With HSE06//r²SCAN+rVV10, we obtain for α-quartz SiO2(0001) with 9.7 geminal silanols per nm², after replacing 6.3 OH per nm² by Cl (1.44 nm² cell) a VBM position of the slab on the absolute vacuum scale of -8.91 eV and a lowest empty electronic level of the slab, measured from vacuum of -2.01 eV.